First-principles data

crystal & space group & theory & result \\
\hline
Na3Cu2FeO6 & C2/m & r2SCAN+U & density 4.70 g/cm³; energy above competing phases 30 meV/atom \\
Al$_5$Hf$_2$Li & Pbam & r²SCAN & density 6.20 g/cm³; energy above competing phases 38 meV/atom; cohesive energy 4.45 eV/atom; states at Fermi level 0.25 per eV per atom \\